Computed values

Q: What does HSE06@PBE give for ordered Cd$_{0.5}$Zn$_{0.5}$O(1 0 0) surface [No. 31] (5.1 Å slab)?
A: The valence band maximum below the vacuum level is 7.12 eV.

In experiments on GaN (P63mc), the ionisation energy is 7.5 eV (p-type; sum of electron affinity and band gap).
Task: estimate the WC result for zinc-blende gallium nitride(1 1 0) surface [No. 216] (14.6 Å slab).
Answer: valence band maximum below the vacuum level 5.73 eV

Task: estimate the PBE0@PBE result for a sheet of La$_2$GeBr$_2$ [No. 166] (layer count 2).
Answer: valence band maximum below the vacuum level 5.14 eV

Q: What does rev-vdW-DF2 give for chalcopyrite silver indium selenide(1 1 0) surface (8.6 Å slab)?
A: The valence band maximum below the vacuum level is 5.81 eV.

Task: estimate the vdW-DF-cx result for ordered Mg$_{0.8}$Zn$_{0.2}$S(1 0 0) surface [No. 12] (5.3 Å slab).
Answer: valence band maximum below the vacuum level 4.96 eV

Q: What does DFT-LDA give for a sheet of Sn3Se2S4 [P-1] (2 layers)?
A: The valence band maximum below the vacuum level is 6.59 eV.

Task: estimate the DFT (PBEsol) result for ordered Ge$_{0.5}$Sn$_{0.5}$O$_2$(0 1 0) surface [No. 65] (9.8 Å slab).
Answer: valence band maximum below the vacuum level 7.19 eV

Task: estimate the r2SCAN meta-GGA result for Sr$_2$HfZrO$_6$(1 0 0) surface [No. 87] (5.7 Å slab).
Answer: valence band maximum below the vacuum level 5.50 eV

Q: What does HSE06@PBE give for ordered CdSe$_{0.5}$Te$_{0.5}$(11$\bar{2}$0) surface [No. 160] (4.5 Å slab)?
A: The valence band maximum below the vacuum level is 5.99 eV.

Task: estimate the BLYP result for alpha-germanium telluride(11$\bar{2}$0) surface [No. 160] (6.2 Å slab).
Answer: valence band maximum below the vacuum level 4.48 eV

Q: What does HSE06@PBE give for a neutral Se vacancy (site 2 of 3) in a sheet of GaSe (36-atom cell) (remark: doubtful)?
A: The valence band maximum below the vacuum level is 5.78 eV.

Task: estimate the r2SCAN meta-GGA result for wurtzite aluminum phosphide(10$\bar{1}$0) surface [No. 186] (16.7 Å slab).
Answer: valence band maximum below the vacuum level 5.96 eV

Task: estimate the r2SCAN meta-GGA result for a sheet of ordered Mo$_{0.5}$W$_{0.5}$S$_2$ [No. 12] (layer count 3).
Answer: valence band maximum below the vacuum level 5.41 eV

Measurements on In2O3 (Ia-3) find an ionisation energy of 8.15 eV.
Q: What does revPBE+D3(BJ) give for the (0001) surface of corundum-type In2O3 [R-3c] (9.7 Å film)?
A: The valence band maximum below the vacuum level is 6.44 eV.

Task: estimate the r2SCANh result for zinc germanium nitride(11$\bar{2}$0) surface [No. 160] (6.4 Å slab).
Answer: valence band maximum below the vacuum level 6.17 eV

Task: estimate the HSE06@PBE result for the (111) surface of vacancy-ordered double perovskite Cs2PbCl6 [Fm-3m] (12.5 Å film).
Answer: valence band maximum below the vacuum level 8.00 eV

Task: estimate the r2SCAN+rVV10 result for a (11-20) film of LiGaS2 (about 8 Å thick (on the ordered crystal's own axes), with Se for the outermost S).
Answer: valence band maximum below the vacuum level 6.29 eV

Q: What does r2SCAN+D3(BJ)-ATM give for a sheet of WSSe (remark: doubtful)?
A: The valence band maximum below the vacuum level is 5.28 eV.

Task: estimate the DFT-LDA result for a sheet of tin diselenide.
Answer: valence band maximum below the vacuum level 6.18 eV

Task: estimate the DFT (PBEsol) result for lithium metagermanate(1 0 0) surface [No. 36] (9.7 Å slab).
Answer: valence band maximum below the vacuum level 6.12 eV

Task: estimate the RPBE result for ordered HgS$_{0.5}$Se$_{0.5}$(11$\bar{2}$0) surface [No. 156] (6.4 Å slab).
Answer: valence band maximum below the vacuum level 5.53 eV

Task: estimate the vdW-DF-cx result for the (100) surface of HfO2 [P42/nmc] (19.7 Å film).
Answer: valence band maximum below the vacuum level 5.73 eV

Task: estimate the DFT-LDA result for HfSiC$_2$(11$\bar{2}$0) surface [No. 156] (10.0 Å slab).
Answer: valence band maximum below the vacuum level 4.07 eV

Task: estimate the DFT (PBEsol) result for diamond-cubic germanium(1 1 1) surface [No. 227] (19.7 Å thick hydrogen-passivated film).
Answer: valence band maximum below the vacuum level 4.33 eV